Relaxed structures from a DFT study of these cases:
- an O dangling bond (backed by one Si) with added H near the interface of SiO2 on Si(001) under 1.5% biaxial compression
- an O dangling bond (backed by one Si) near the interface of SiO2 on Si(001) under 1.5% biaxial compression

They can include metastable forms and reference structures, such as a clean host or a free molecule. Learned potentials proposed many of the starting structures, and made any amorphous part.

A periodic cell (H6O69Si133), relaxed in r2SCAN:
208
Lattice="10.7253 0 0 0 10.7253 0 0.5164 0.1638 30.357" pbc="T T T"
O 2.778 8.073 0.132
O 8.187 2.671 0.241
Si 4.365 4.031 0.604
Si 1.63 6.989 0.596
Si 3.896 9.186 0.604
Si 1.274 1.317 0.718
Si 7.146 1.522 0.796
Si 9.289 3.741 0.833
Si 7.333 7.262 0.78
Si 9.005 8.963 0.775
Si 2.781 5.31 1.834
Si 2.807 0.058 1.96
Si 8.2 5.446 2.002
Si 0.105 8.086 1.992
Si 5.491 8.093 1.965
Si 5.599 2.732 2.079
Si 8.188 10.68 2.144
Si 10.759 2.593 2.202
Si 4.152 6.651 3.277
Si 4.168 1.372 3.362
Si 1.475 4.033 3.35
Si 6.887 4.104 3.439
Si 9.577 6.698 3.417
Si 1.456 9.441 3.361
Si 6.736 9.42 3.454
Si 9.491 1.255 3.568
Si 2.816 2.703 4.74
Si 2.816 8.033 4.668
Si 8.16 8.047 4.745
Si 5.449 0.047 4.818
Si 8.17 2.703 4.819
Si 0.17 5.357 4.786
Si 5.474 5.393 4.765
Si 0.162 10.685 4.862
Si 4.15 4.037 6.138
Si 1.505 6.725 6.125
Si 6.828 6.722 6.146
Si 4.112 9.372 6.123
Si 1.49 1.36 6.158
Si 6.813 1.376 6.18
Si 9.544 4.02 6.166
Si 9.494 9.357 6.172
Si 0.142 2.677 7.546
Si 5.48 2.713 7.538
Si 2.825 5.383 7.521
Si 8.177 5.363 7.509
Si 0.134 8.027 7.515
Si 5.479 8.065 7.514
Si 2.801 10.72 7.521
Si 8.169 10.739 7.528
Si 9.51 1.343 8.925
Si 4.138 1.354 8.88
Si 1.489 4.026 8.896
Si 6.844 4.035 8.91
Si 4.16 6.72 8.916
Si 9.528 6.685 8.888
Si 1.452 9.384 8.898
Si 6.811 9.41 8.898
Si 8.165 8.033 10.223
Si 2.828 2.691 10.277
Si 8.168 2.69 10.304
Si 10.865 5.342 10.264
Si 5.513 5.376 10.285
Si 2.8 8.062 10.284
Si 10.851 10.717 10.289
Si 5.469 10.77 10.263
Si 1.491 1.341 11.641
Si 1.482 6.667 11.643
Si 4.132 9.445 11.643
Si 9.474 9.356 11.617
Si 6.774 1.378 11.675
Si 4.181 4.027 11.663
Si 9.538 4.026 11.67
Si 6.863 6.715 11.653
Si 10.892 2.669 13.013
Si 2.867 5.369 13.04
Si 10.787 7.962 12.96
Si 5.505 8.103 12.954
Si 8.085 10.676 12.958
Si 5.478 2.732 13.127
Si 8.2 5.371 13.05
Si 2.811 10.766 13.074
Si 9.444 1.293 14.237
Si 1.408 9.295 14.259
Si 1.545 3.991 14.395
Si 4.231 6.79 14.361
Si 6.784 9.378 14.428
Si 4.136 1.381 14.53
Si 6.867 4.102 14.49
Si 9.512 6.692 14.48
Si 10.729 10.584 15.553
Si 8.234 2.639 15.71
Si 2.779 8.07 15.667
Si 10.931 5.321 15.754
Si 5.705 5.683 15.819
Si 8.145 8.065 15.827
Si 3.01 2.913 15.931
Si 5.486 10.735 15.855
O 1.08 0.875 16.262
Si 9.947 3.605 16.962
Si 4.178 4.553 17.035
Si 1.773 6.485 17.045
Si 7.135 1.137 17.124
Si 3.915 9.501 17.089
Si 9.285 9.608 17.103
Si 0.812 1.977 17.421
O 2.328 2.57 17.448
Si 6.815 7.024 17.466
O 2.985 5.535 17.593
O 8.222 10.743 17.635
H 2.997 10.436 17.796
O 4.942 3.966 18.342
H 9.55 3.975 18.329
O 1.112 7.141 18.376
O 6.625 1.933 18.454
O 9.848 8.876 18.459
Si 5.264 8.402 18.602
O 10.996 1.171 18.72
Si 6.201 3.342 19.118
O 9.465 6.307 19.148
O 7.465 4.362 19.163
Si 10.499 7.559 19.156
Si 7.886 5.929 19.349
O 5.878 9.666 19.483
O 4.634 7.376 19.731
Si 10.693 1.21 20.301
O 5.705 3.089 20.616
O 9.111 1.129 20.686
O 10.938 7.967 20.657
O 0.572 2.587 20.856
O 7.635 6.268 20.933
O 4.51 0.772 20.988
Si 5.507 10.23 20.963
O 0.677 10.625 20.952
O 3.133 2.933 21.304
Si 4.435 7.501 21.342
Si 4.599 2.312 21.488
Si 10.774 9.271 21.591
O 2.921 7.097 21.716
O 6.865 10.723 21.666
Si 8.437 0.201 21.846
Si 1.646 3.268 21.844
O 1.417 4.875 21.793
O 4.773 9.03 21.768
O 9.18 9.49 21.802
O 5.409 6.518 22.162
Si 6.921 6.008 22.372
Si 2.25 5.961 22.651
O 6.938 4.447 22.819
O 5.133 2.458 23.011
O 0.785 9.072 23.004
O 8.695 0.867 23.293
O 1.416 2.778 23.37
O 3.414 5.137 23.401
H 1.228 1.859 23.566
O 7.584 6.862 23.58
Si 6.152 3.432 23.82
O 1.344 6.642 23.793
Si 0.651 8.028 24.229
O 9.838 7.721 24.513
Si 8.029 1.144 24.738
O 7.172 2.506 24.655
O 5.335 4.31 24.903
Si 3.894 5.034 24.931
Si 8.434 7.095 24.936
O 7.096 10.614 25.186
O 1.318 8.68 25.522
O 4.04 6.511 25.565
O 2.787 4.165 25.695
O 8.623 5.685 25.726
O 9.252 1.354 25.77
O 7.767 8.162 25.957
O 5.286 8.79 26.072
Si 6.778 9.409 26.227
H 2.832 10.537 26.302
O 0.765 2.617 26.466
Si 4.435 7.564 26.722
Si 2.088 9.361 26.765
Si 9.998 2.18 26.934
Si 2.044 3.485 26.931
O 9.17 3.535 27.248
Si 8.841 5.123 27.23
O 3.106 8.234 27.355
O 3.085 2.491 27.669
O 5.212 4.091 27.716
O 6.925 10.005 27.733
O 10.069 5.949 27.919
O 5.274 6.764 27.858
O 1.014 9.815 27.881
O 5.383 1.4 28.016
O 1.648 4.666 27.958
O 7.498 5.354 28.087
O 10.12 1.187 28.209
Si 4.537 2.739 28.319
Si 5.925 5.386 28.402
Si 6.119 0.187 28.803
Si 0.572 5.451 28.858
Si 10.815 10.627 28.919
O 1.334 6.659 29.609
O 9.729 9.606 29.556
O 5.036 9.995 29.587
H 7.578 7.188 29.702
O 7.131 0.86 29.854
O 4.419 3.005 29.916
O 10.694 4.414 29.929
O 5.694 5.28 30.013
H 2.301 2.474 30.126
O 0.949 0.384 30.194

A periodic cell (H6O69Si133), relaxed in r2SCAN:
208
Lattice="10.7253 0 0 0 10.7253 0 0.5164 0.1638 30.357" pbc="T T T"
O 2.775 8.074 0.13
O 8.184 2.673 0.241
Si 4.354 4.027 0.605
Si 1.626 6.991 0.593
Si 3.894 9.187 0.604
Si 1.272 1.32 0.723
Si 7.141 1.526 0.794
Si 9.284 3.744 0.835
Si 7.331 7.265 0.773
Si 9.002 8.969 0.764
Si 2.775 5.311 1.833
Si 2.806 0.06 1.96
Si 8.195 5.45 2
Si 0.1 8.09 1.986
Si 5.489 8.093 1.963
Si 5.593 2.732 2.079
Si 8.183 10.681 2.139
Si 10.755 2.597 2.204
Si 4.149 6.651 3.274
Si 4.166 1.371 3.364
Si 1.472 4.035 3.351
Si 6.883 4.106 3.436
Si 9.575 6.701 3.414
Si 1.452 9.442 3.358
Si 6.734 9.42 3.451
Si 9.487 1.255 3.566
Si 2.814 2.703 4.739
Si 2.813 8.034 4.665
Si 8.158 8.049 4.743
Si 5.448 0.046 4.818
Si 8.166 2.704 4.816
Si 0.167 5.36 4.784
Si 5.47 5.394 4.764
Si 0.159 10.686 4.86
Si 4.148 4.038 6.137
Si 1.504 6.726 6.123
Si 6.827 6.722 6.145
Si 4.11 9.371 6.121
Si 1.488 1.361 6.157
Si 6.812 1.377 6.179
Si 9.541 4.021 6.163
Si 9.492 9.358 6.17
Si 0.14 2.678 7.543
Si 5.479 2.712 7.537
Si 2.822 5.384 7.52
Si 8.175 5.363 7.507
Si 0.133 8.027 7.514
Si 5.477 8.065 7.513
Si 2.799 10.72 7.519
Si 8.168 10.74 7.527
Si 9.509 1.343 8.923
Si 4.138 1.353 8.879
Si 1.488 4.026 8.894
Si 6.843 4.035 8.908
Si 4.159 6.719 8.915
Si 9.527 6.685 8.886
Si 1.451 9.384 8.897
Si 6.81 9.41 8.896
Si 8.164 8.033 10.221
Si 2.828 2.691 10.275
Si 8.167 2.69 10.303
Si 10.864 5.343 10.264
Si 5.512 5.375 10.283
Si 2.799 8.061 10.283
Si 10.851 10.716 10.287
Si 5.469 10.769 10.263
Si 1.492 1.34 11.639
Si 1.481 6.668 11.643
Si 4.132 9.443 11.642
Si 9.474 9.355 11.615
Si 6.775 1.377 11.675
Si 4.181 4.027 11.661
Si 9.538 4.025 11.669
Si 6.863 6.714 11.651
Si 10.893 2.668 13.011
Si 2.868 5.369 13.038
Si 8.2 5.37 13.049
Si 10.787 7.963 12.961
Si 5.505 8.1 12.953
Si 8.089 10.676 12.958
Si 5.478 2.731 13.125
Si 2.811 10.764 13.073
Si 9.451 1.291 14.239
Si 1.409 9.297 14.261
Si 1.546 3.99 14.392
Si 4.232 6.788 14.36
Si 6.786 9.376 14.425
Si 4.137 1.38 14.527
Si 6.868 4.1 14.488
Si 9.513 6.69 14.479
Si 10.731 10.582 15.562
Si 8.237 2.637 15.706
Si 2.78 8.069 15.666
Si 10.932 5.319 15.752
Si 5.706 5.678 15.818
Si 8.143 8.06 15.826
Si 5.488 10.733 15.85
Si 3.012 2.913 15.928
O 1.077 0.863 16.29
Si 9.948 3.603 16.96
Si 4.179 4.55 17.037
Si 1.774 6.483 17.043
Si 7.138 1.133 17.118
Si 3.916 9.502 17.086
Si 9.282 9.601 17.102
Si 0.815 1.981 17.435
O 2.331 2.574 17.445
Si 6.813 7.019 17.465
O 2.985 5.533 17.589
O 8.224 10.741 17.631
H 3 10.437 17.792
O 4.941 3.963 18.345
H 9.548 3.977 18.324
O 6.626 1.93 18.445
O 1.111 7.138 18.373
O 9.847 8.871 18.459
Si 5.259 8.394 18.596
O 11.013 1.208 18.755
Si 6.204 3.337 19.114
O 9.463 6.299 19.136
O 7.466 4.359 19.157
Si 10.497 7.552 19.153
Si 7.886 5.925 19.346
O 5.88 9.647 19.486
O 4.615 7.364 19.713
Si 10.7 1.195 20.335
O 5.725 3.076 20.616
O 9.111 1.097 20.694
O 10.927 7.943 20.659
O 0.556 2.559 20.947
O 7.642 6.262 20.933
O 0.682 10.588 20.935
O 4.527 0.761 20.988
Si 5.504 10.207 20.967
O 3.155 2.936 21.275
Si 4.414 7.481 21.324
Si 4.613 2.3 21.485
Si 10.785 9.247 21.599
O 2.905 7.051 21.694
O 6.868 10.672 21.68
O 4.743 9.012 21.755
O 9.194 9.47 21.836
Si 8.438 0.174 21.857
Si 1.688 3.214 21.888
O 1.396 4.818 21.869
O 5.404 6.509 22.139
Si 6.915 6.008 22.367
Si 2.255 5.932 22.665
O 6.938 4.45 22.825
O 5.145 2.452 23.009
O 0.812 9.03 22.999
O 8.685 0.867 23.294
O 1.686 2.546 23.36
O 3.446 5.133 23.398
O 7.559 6.866 23.584
Si 6.155 3.429 23.822
O 1.372 6.619 23.823
H 0.971 2.655 23.988
Si 0.657 8.004 24.231
O 9.84 7.683 24.482
Si 8.025 1.143 24.738
O 7.181 2.511 24.661
O 5.339 4.294 24.917
Si 3.908 5.031 24.933
Si 8.429 7.092 24.929
O 7.092 10.617 25.191
O 1.285 8.656 25.544
O 4.056 6.506 25.569
O 2.774 4.18 25.685
O 8.611 5.683 25.726
O 9.252 1.356 25.769
O 7.787 8.172 25.953
O 5.298 8.783 26.074
Si 6.785 9.409 26.229
H 2.821 10.524 26.27
O 0.752 2.652 26.405
Si 4.44 7.563 26.724
Si 2.084 9.356 26.757
Si 10.001 2.188 26.925
Si 2.038 3.495 26.922
O 9.171 3.538 27.248
Si 8.831 5.124 27.231
O 3.109 8.234 27.349
O 3.067 2.493 27.662
O 5.191 4.093 27.718
O 6.925 10.01 27.734
O 10.056 5.954 27.921
O 5.272 6.765 27.868
O 1.032 9.818 27.89
O 5.365 1.398 28.013
O 1.63 4.664 27.954
O 7.487 5.342 28.087
O 10.162 1.206 28.201
Si 4.52 2.737 28.318
Si 5.915 5.382 28.406
Si 6.112 0.191 28.801
Si 0.561 5.456 28.858
Si 10.827 10.632 28.92
O 9.725 9.621 29.546
O 1.332 6.662 29.603
O 5.035 9.995 29.587
H 7.573 7.185 29.698
O 7.124 0.873 29.846
O 4.404 3.003 29.914
O 10.687 4.42 29.931
O 5.689 5.273 30.016
H 2.288 2.474 30.122
O 0.947 0.381 30.207
